Simulation summary

Task: estimate the r2SCAN result for Al1 As3 Ga1 In1 in Imm2, No. 44.
Answer: formation energy -0.47 eV per atom

Q: What does rSCAN give for Se-site Te (Te_Se) (site 4 of 7) in ordered AlSe0.875S0.125 in P3m1, No. 156 (1 in 28) (remark: doubtful: it includes the strain energy of another functional's geometry)?
A: The substitution energy is 0.98 eV.

Task: estimate the PET-OMAD-S (machine-learned potential) result for Al4 Cu1 Ru1 in I422, No. 97.
Answer: C44 41.79 GPa

Task: estimate the HSE06@PBE result for a (10-10) slab of Mg2 O3 Zn1 (about 10 Å thick ({211} on the underlying cubic axes), with Ca for the outermost Mg).
Answer: electron affinity χ 2.10 eV

Q: What does MACE-MPA-0 (machine-learned potential) give for a neutral La monovacancy (V_La) in rock-salt lanthanum arsenide in Fm-3m, No. 225 (54-atom cell, As-rich)?
A: The E_form is 2.78 eV.

Q: What does HSE06 give for a (11-20)-oriented bismuth antimonide surface in R3m, No. 160 (8.9 Å film)?
A: The calculated electronic band gap is 0.34 eV.

Task: estimate the PBEsol result for a neutral Pb-on-Se antisite (Pb_Se) in ordered PbS0.5Se0.5 in R-3m, No. 166 (28-atom cell, from the pure elements).
Answer: E_form 2.84 eV

Task: estimate the PBE+D3(BJ) result for ordered SnS1.5Se0.5 in Cm, No. 8.
Answer: volume per atom 23.3 A^3/atom

Task: estimate the PBEsol result for a (010)-oriented As1 Fe2 S2 Sb1 surface in P-1, No. 2 (10.8 Å film) (remark: doubtful).
Answer: electron work function 4.65 eV

Q: What does PBE give for N-site C (C_N) (next to 4 Hf and 2 Ti) in Hf2 N5 Ti2 V1 in I4mm, No. 107 (20% C)?
A: The DOS within ~0.4 eV of E_F is 0.482 states/eV per atom and the spin polarisation near the Fermi level is 22.79 %.

Task: estimate the AM05 result for a (111) slab of magnesium silicide (about 15 Å thick, with Be for the outermost Mg).
Answer: E_vac − E_VBM 4.71 eV

Task: estimate the AM05 result for a (11-20)-oriented Cd1 Hg1 Se1 Te1 surface in R3m, No. 160 (4.5 Å film).
Answer: electron affinity χ 3.48 eV

Q: What does HSE06 give for a (11-20)-oriented As1 Be1 K4 P1 surface in R3m, No. 160 (5.7 Å film)?
A: The calculated electronic band gap is 0.93 eV.

Q: What does r2SCAN give for a neutral C-on-Si antisite (site 2 of 3) in V2Si3C5 in P3m1 (40-atom cell)?
A: The DOS within ~0.4 eV of E_F is 0.331 states/eV per atom, the spin polarisation near the Fermi level is 18.81 %, the net spin magnetic moment per cell is 1.937 μB and the largest local spin magnetic moment μ_spin is 0.317 μB.

Q: What does rVV10 give for a 2D form of S4 Sn1 Zr1 in P2/m, No. 10 (3 layers)?
A: The E_vac − E_VBM is 6.65 eV.

Q: What does rSCAN give for N3 Ti2 Zr1 in P-3m1, No. 164?
A: The DOS within ~0.4 eV of E_F is 0.362 states/eV per atom.